First-principles data

According to rev-vdW-DF2, MoOCl3(a) → MoOCl2(a) + Cl(a) on the Mo(110) surface with a preadsorbed zinc density of 14.3 atoms/nm² (cell cross-section 1.12 nm^2) has a Mo-Cl distance in the transition state (breaking bond) of 3.20 Å, a magnitude of the transition state's imaginary frequency (rigid slab) of 73 cm-1, a net Bader charge on the adsorbate in the transition state of -1.04 e and a zero-point correction to the forward barrier of -0.02 eV. At the rev-vdW-DF2 level, MoOCl3* → MoOCl2* + Cl* on the Si-terminated Mo5Si3(110) surface (remark: the barrier may be too low, as DFT didn't follow the whole path) shows a Mo-Cl distance in the transition state (breaking bond) of 3.33 Å, a magnitude of the transition state's imaginary frequency (rigid slab) of 59 cm-1, a net Bader charge on the adsorbate in the transition state of -1.81 e and a zero-point correction to the forward barrier of -0.01 eV.